First-principles data

Q: What does r2SCAN give for the (0001) surface of Ce2Os2I in P-6m2?
A: The surface energy is 0.47 J/m².

Task: estimate the PBE result for the (0001) face of LiLa2Ir3 in R-3m (same facet, different termination).
Answer: surface energy 1.14 J/m²

Q: What does r2SCAN give for the (20-21) face of TiTc4OsN2 in P-6m2?
A: The surface energy is 2.99 J/m².

Task: estimate the r2SCAN result for the (010) face of NaCaPd2P2 in Pmc21.
Answer: surface energy 0.92 J/m²

Task: estimate the r²SCAN+rVV10 result for the (10-1) face of LiAgO2 in C2/m.
Answer: surface energy 0.51 J/m²

Task: estimate the r2SCAN result for the (103) face of LaPtGe2 in Immm.
Answer: surface energy 1.01 J/m²

Task: estimate the r²SCAN+rVV10 result for the (110) face of TiNb2SnH2 in Ama2.
Answer: surface energy 1.87 J/m²

Task: estimate the r2SCAN result for the (100) face of LaMgSi in Pnma.
Answer: surface energy 1.13 J/m²

Q: What does r2SCAN give for the (321) surface of Ti4MoSiSb2 in I4/mcm?
A: The surface energy is 1.57 J/m².

Task: estimate the r2SCAN result for the (112) face of LaRuSi3 in I4mm.
Answer: surface energy 1.37 J/m²

Task: estimate the r²SCAN+D4 result for the (102) face of CuKrI in P4/nmm.
Answer: surface energy 0.11 J/m²

Task: estimate the r²SCAN+rVV10 result for the (0001) face of Hf2CS MAX phase (same facet, different termination).
Answer: surface energy 2.42 J/m²

Q: What does r²SCAN+rVV10 give for the (001) face of CsSrPd3Sb3 in C2/m?
A: The surface energy is 0.15 J/m².

Task: estimate the r²SCAN+rVV10 result for the (10-13) face of LaHSe in P63/mmc.
Answer: surface energy 1.11 J/m²

Task: estimate the r²SCAN+rVV10 result for the (0001) face of CsLa3Sb2Te2 in P63/mmc (same facet, different termination) (remark: may be polar).
Answer: surface energy 0.84 J/m²

Task: estimate the r²SCAN+rVV10 result for the (110) face of L12 ThRh3.
Answer: surface energy 2.23 J/m²